Simulation summary

| compound | system | theory | remark | reaction energy of the ligand's uptake [eV] |
|---|---|---|---|---|
| F-terminated α-Al2O3(0001) (15.3 F/nm²) | reaction Al* + F* + HCOOH(g) → Al(HCOO)* + HF(g) at a top Al atom (originally bonded to 3 O and 3 F), surface unit cell of 1.37 nm² | ωB97M-V//r²SCAN+rVV10 | not checked against measurements | 0.54 |